First-principles data

Q: What does ωB97X-D3(BJ) give for the reactant complex of the gas-phase ligand exchange CoCp2 + Al(CH3)3 → Co(CH3)Cp + Al(CH3)2Cp (doublet)?
A: The ΔS(298 K, 1 bar) relative to separated reactants is -163.3 J/(mol K), the Hirshfeld partial charge summed over the first reactant's atoms is 0.25 e and the α minus β electron population on the first reactant's atoms is 0.98.

Q: What does ωB97X-D3(BJ) give for the post-reaction complex of the ligand exchange Rh(CH2CHCH2)3 + GeH4 → RhH(CH2CHCH2)2 + GeH3CH2CHCH2 in the gas phase (singlet)?
A: The ΔS(298 K, 1 bar) relative to separated reactants is -149.4 J/(mol K) and the Hirshfeld partial charge summed over the first reactant's atoms is 0.01 e.

Q: What does ωB97X-D3(BJ) give for the reactant complex (RC) for the abstraction MoO2Br2(g) + GeH3(g) → MoO2Br(g) + GeH3Br(g) (doublet)?
A: The ΔS(298 K, 1 bar) relative to separated reactants is -141.7 J/(mol K), the internuclear distance R(Mo–Ge) of the additional bond between the two reactant fragments is 2.95 Å, the Mayer bond order of the additional Mo–Ge bond between the two reactants is 0.41, the Hirshfeld partial charge summed over the first reactant's atoms is -0.09 e and the α minus β electron population on the first reactant's atoms is 0.47.

Task: estimate the ωB97X-D3(BJ) result for the reactant complex of the gas-phase protolysis TaI5 + H2O2 → Ta(OOH)I4 + HI (singlet).
Answer: ΔS(298 K, 1 bar) relative to separated reactants -155.4 J/(mol K) and Hirshfeld partial charge summed over the first reactant's atoms -0.11 e

Task: estimate the ωB97X-D3(BJ) result for an intermediate of the gas-phase oxidative addition RhH(PF3)3 + H2 → RhH3(PF3)3 (singlet, with both the old and the new bonds).
Answer: ΔS(298 K, 1 bar) relative to separated reactants -119.4 J/(mol K) and Hirshfeld partial charge summed over the first reactant's atoms -0.02 e

Task: estimate the ωB97X-D3(BJ) result for an intermediate of the gas-phase ligand exchange ZrF4 + Al(N(CH3)2)3 → Zr(N(CH3)2)F3 + Al(N(CH3)2)2F (singlet, with both the old and the new bonds).
Answer: ΔS(298 K, 1 bar) relative to separated reactants -176.5 J/(mol K), internuclear distance R(Zr–N) of the additional bond between the two reactant fragments 2.38 Å, Mayer bond order of the additional Zr–N bond between the two reactants 0.41 and Hirshfeld partial charge summed over the first reactant's atoms -0.25 e

Task: estimate the ωB97X-D3(BJ) result for the product complex of the gas-phase ligand exchange SiHCl2CH3 + Al(CH3)3 → SiHCl(CH3)2 + Al(CH3)2Cl (singlet).
Answer: ΔS(298 K, 1 bar) relative to separated reactants -167.1 J/(mol K), internuclear distance R(Cl–Al) of the additional bond between the two reactant fragments 2.51 Å, Mayer bond order of the additional Cl–Al bond between the two reactants 0.36 and Hirshfeld partial charge summed over the first reactant's atoms 0.01 e

Task: estimate the ωB97X-D3(BJ) result for the product complex of the gas-phase ligand exchange Co(Me-amd)2 + Al(CH3)3 → Co(Me-amd)(CH3) + Al(Me-amd)(CH3)2 (quartet; Me-amd: N,N'-dimethylacetamidinate).
Answer: ΔS(298 K, 1 bar) relative to separated reactants -209.8 J/(mol K), internuclear distance R(N–Al) of the additional bond between the two reactant fragments 1.91 Å, Mayer bond order of the additional N–Al bond between the two reactants 0.75, Hirshfeld partial charge summed over the first reactant's atoms 0.33 e and α minus β electron population on the first reactant's atoms 2.87